Calculated properties

Ta3AsP6O24 (R3) was studied in r2SCAN (remark: signs depend on the cell's orientation), where its piezoelectric strain coefficient (d11) equals -9.1 pC/N, its piezoelectric strain coefficient (d14) equals 1.1 pC/N, its piezoelectric strain coefficient (d15) equals -1.1 pC/N, its piezoelectric strain coefficient (d22) equals -7.8 pC/N, its piezoelectric strain coefficient (d31) equals -2.1 pC/N and its piezoelectric strain coefficient (d33) equals 4.4 pC/N.